DFT results

compound	space group	system	theory	remark	result
rutile TiO2	#136	Ru incorporated on the Ti sublattice (Ru_Ti), overall spin moment 2 μB when the defect charge is 0, 1 μB when it is -1	r²SCAN	depends on the cell's size; the host also self-traps holes; such barriers missed their lab check, and real ones can be far lower	classical hole capture barrier at charge -1 from the configuration coordinate diagram 0.40 eV; activation barrier for capture of a hole at charge -1, Marcus model 0.44 eV
α-quartz GeO2	-	Mg incorporated on the Ge sublattice (Mg_Ge), charge +2, spin 2, about C1 symmetry, nucleus: O with 2 Ge at 1.72 to 1.75 Å, 4.94 Å from the atom with the most spin	r²SCAN on HSE06 geometries	a lower, rearranged state exists; the ground state is unsure	nuclear quadrupole coupling constant of ¹⁷O -7.62 MHz; Voronoi spin population of the atom 0.076 electrons
Co	#194	F_i diffusion, ferromagnetic state, at 1 bar HF and 1 bar H2, dilute-solution approximation, ignoring compound formation	r²SCAN + harmonic transition-state theory on rescaled RPBE geometries and vibrations	not checked against measurements; this functional tends to overestimate metals' moments	base-10 logarithm of the permeability in atoms per meter per second at 100 °C -38.1; base-10 logarithm of the permeability in atoms per meter per second at 400 °C -13.2; base-10 logarithm of the permeability in atoms per meter per second at 800 °C -1.5
amorphous Ga2O3	-	Ga atom (bonded to 5 O; to 4 O without the defect; 3.53 Å from the defect) at interstitial H (charge -1; as H on metal; nearest metals Ga at 1.5 Å, Ga at 2.4 Å, Ga at 3.1 Å, Ga at 3.2 Å and Ga at 3.3 Å)	r²SCAN	not checked against measurements; a learned potential made the glass; usually not the lowest form at this charge; without the cell's charged background, about 0.2 eV higher per unit of positive charge; with the core hole its sign may differ	Ga 1s BE shift (initial state only) vs. mean Ga BE of the defect-free film -0.14 eV; change in the atom's initial-state Ga 1s binding energy on introducing the defect -0.61 eV
bixbyite-structure Y2O3(111) carrying 3.1 bridging F per square nanometre after fluorination	-	recoil ejection of O from the surface, O sitting 1.78 Å below the top atom, 4-fold coordinated to substrate Y, kicked straight out along the normal, lateral cell area 1.94 nm², 0 K	r²SCAN	not checked against measurements	frozen-geometry removal energy E_rem of neutral O 9.85 eV
diamond (C)	-	Al-Al pair (Al_C–Al_C), most stable geometry for each charge state	HSE	-	CTL (+1/0) referenced to the valence band edge, cell volume changed hydrostatically by -1.5% 0.549 eV; CTL (+1/0) referenced to the valence band edge, cell volume changed hydrostatically by +1.5% 0.521 eV; (+1/0) transition level above the valence band maximum under -2% biaxial (001) in-plane strain, for the lowest-energy orientation 0.531 eV; (+1/0) transition level above the valence band maximum under +2% biaxial (001) in-plane strain, for the lowest-energy orientation 0.328 eV; Fermi level above E_V at which the stable charge state changes between +1 and 0, for the lowest-energy defect orientation at -1% strain under uniaxial stress along [110] 0.474 eV; Fermi level above E_V at which the stable charge state changes between +1 and 0, for the lowest-energy defect orientation at +1% strain under uniaxial stress along [110] 0.492 eV
ZrB2	P6/mmm	V migration by the vacancy mechanism, on Zr's site, paired with a vacancy of Zr	optB86b-vdW on r²SCAN geometries	not checked against measurements; may not be converged with the cell's size	E_b(solute–vacancy), with E_b > 0 for attraction 0.39 eV
LaCl3(10-10)	-	reaction La* + 3 Cl* + 2 HNMe2(g) → La vacancy + LaCl(NMe2)2(g) + 2 HCl(g) at a top La atom (originally bonded to 8 Cl), cell area 1.96 nm²	RPBE//r²SCAN+rVV10	r2SCAN+rVV10 missed its lab check on which materials etch	net reaction energy per atom removed 4.95 eV
interstitial hydrogen in amorphous indium tin zinc oxide (In:Sn:Zn = 3:1:2)	-	realization no. 2 of the 145-atom cell	HSE06 (relaxed in HSE06)	a learned potential made the glass; not checked against measurements; the RPA puts such levels lower in energy	energy below the CB edge at which the formation energies of the most stable +1 site and the most stable -1 site cross (hydride only for charge -1) -1.12 eV; +1/-1 transition level depth below the conduction band edge, from the global-minimum site of each charge state -0.69 eV
amorphous InGaZnO4 with a surface OH density of 6.9 nm⁻²	-	band of the O-H stretch of hydrogen-bonded OH bonded to Ga and In (one mode per cell) at the reacting site before the step O-MoO2Cl* + H2O → O-MoO2(OH)* + HCl (earlier: MoO2Cl2 binds at O-H and loses Cl as HCl), simulation cell of 1.2 nm²	rev-vdW-DF2	not checked against measurements; one small patch, and a learned potential made the glass	IR intensity per cell with the field normal to the surface 89 km/mol
IrO2	P42/mnm	Au on O's site	PBEsol on r²SCAN geometries	not checked against measurements	solution energy of Au relative to bulk Au and O2 7.19 eV
Rh1 Si1	#62	Br_i diffusion, resting configuration: Br substituting for Si, displaced Si atom pushed off its site, minimum-diffusivity direction [100]	r²SCAN + harmonic transition-state theory	not checked against measurements; the lowest interstitial has a host atom off its site, which may take a high barrier to reach; the small cell strains the interstitial, raising its energy; the small cell strains the saddle, raising its energy; a lower path may have been missed; most of the impurity would be trapped at vacancies, so a measured diffusivity would be lower	log10 diffusivity (m²/s, T = 100 °C) -39.0; log10 diffusivity (m²/s, T = 400 °C) -24.7; log10 diffusivity (m²/s, T = 800 °C) -18.1; activation energy for diffusion from the Arrhenius slope at 400 °C 2.37 eV; common logarithm of the diffusion frequency factor D₀ in m²/s at 400 °C -7.0